Computed values

compound; case; functional; result
first TS in the Mo-O bond-breaking reaction of HF₂⁻(aq) with the MoO₃ model cluster MoO₂(OH)-OMoO₂OH; "6 further explicit waters, etchant at 1 mol/L, a path on which the metal first binds the new group; at this point: Mo-F forms"; B3LYP-D4/C-PCM; "Mo–O distance to the leaving group 1.806 angstrom; modulus of the imaginary frequency ωi 90 cm⁻¹; length of the partially formed Mo-F bond 2.841 angstrom; attack angle relative to the bond to the leaving group 76 °"
first transition state for aqueous cleavage of the Mo-O bond in MoO₂(OH)-OMoO₂OH, a cluster model of MoO₃, by H₂O₂ with its O-O bond intact; "3 further explicit waters, etchant at 1 mol/L, a path on which the metal first binds the new group; at this point: Mo-O forms"; B3LYP-D4/C-PCM; "Mo–O distance to the leaving group 1.881 angstrom; modulus of the imaginary frequency ωi 74 cm⁻¹; length of the partially formed Mo-O bond 3.009 angstrom; attack angle relative to the bond to the leaving group 70 °"
gas-phase reaction MoH2Cp2 + Si(OCH3)(OSiH3)3 → MoH2(CH3O)Cp + Si(OSiH3)3(cyclo[CHCHCHCHCH]); "second reactant: a molecular model of a methoxy group; surface modeled: silica"; ωB97X-D3(BJ); "d(Mo–O) of the new bond in the first product 1.83 angstrom; Mayer bond order (MBO) of the newly formed Mo–O bond in the first product 0.94; Hirshfeld partial charge on the Mo atom of the first product 0.45 e; r(Si–C) for the bond formed in the second product 1.87 angstrom; Mayer's bond order for the new silicon-carbon bond in the second-listed product 0.98; Hirshfeld atomic charge of silicon at the reaction centre in the second product 0.56 e"
the transition state of the gas-phase ligand exchange MoO2(acac)2 + BH3 → MoH(O)2(acac) + BH2OC(CH3)(CHC(CH3)(O)); "singlet path, step 2 of 2; acac: acetylacetonate"; ωB97X-D3(BJ); "distance between the Mo and O atoms whose bond is broken in the reaction 2.34 angstrom; Mayer bond order of the Mo–O bond broken in the reaction 0.16; distance between the B and H atoms whose bond is broken in the reaction 2.06 angstrom; Mayer bond order of the B–H bond broken in the reaction 0.12; separation of the molybdenum and hydrogen atoms between which the reaction forms a bond 1.72 angstrom; Mayer bond order (MBO) of the Mo–H bond created during the reaction 0.83"